Calculated properties

monoclinic (P21/c) ZrO2 with Sr on 3.12% of the cation sites, compensating vacancies on 1.56% of the O sites and uncompensated vacancies on 3.12% of the O sites (stress-free, one quasi-random Zr31SrO61 cell) was studied in r²SCAN+rVV10, where its effective coordination number of Sr equals 5.1, its average length of bonds to Sr equals 2.450 angstrom, its effective coordination number of Zr equals 6.4, its average length of bonds to Zr equals 2.138 angstrom, its effective coordination number of O equals 3.4 and its average length of bonds to O equals 2.140 angstrom.